DFT results

Crystal  Symmetry  Method  Result
Tl3CrF6  P21/c  HSE06  theoretical direct band gap 4.58 eV; theoretical band gap in the presence of spin-orbit coupling 4.28 eV
K2MgU2Se6  C2/m  r2SCAN+rVV10  mean K Bader volume 22.2 Å3; mean Mg Bader volume 6.5 Å3; mean U Bader volume 20.7 Å3; mean Se Bader volume 39.0 Å3
Ba2NiIrO6  Fm-3m  r2SCAN+U  density-of-states mass of conduction electrons 4.8 m0; effective DOS Nc (T = 300 K) 2.6e+20 cm^-3; energy separation to the next conduction band of the same spin 0.00 eV; hole mass 6.8 m0; mdh* 9.1 m0; effective density of states in the valence band at room temperature 6.9e+20 cm^-3
CuSbAs2  I-42d  r2SCAN+rVV10  mean energy of the filled arsenic 4s states measured from the Fermi level -11.56 eV; As 4p orbital occupancy per atom 3.7; mean energy of the filled arsenic 4p states measured from the Fermi level -3.83 eV